[HSE06] Li₆BiH₂I (P6₃/mmc): theoretical band gap = 2.04 eV